rev-vdW-DF2 gives the reaction PH2* → PH* + H* on Si-terminated PtSi(011) (axes b < a < c) (remark: not checked against measurements) a reaction energy (each species adsorbed separately) of -0.23 eV.